First-principles data

Calculations on CuSiSbS (R3m) (constrained to the CuSiAsS lattice) with r2SCAN yield an average distance from each atom to its closest neighbor of 2.215 Å and an average nearest-neighbor distance at the 4-coordinate Sb site of 2.481 Å. Calculations on RuPdAlGa (Pmmm) with r2SCAN yield an electron-phonon coupling parameter of 0.201 and an electron mean free path at 300 K of 27.35 nm. Calculations on K2NaIrH6 (Fm-3m) (-0.8% biaxial strain in the (110) plane) with HSE06 yield a calculated energy band gap of 3.9 eV. With BEEF-vdW, we obtain for La2TaNb3Ru6 (I4mm) an enthalpy of formation of -0.3 eV/atom.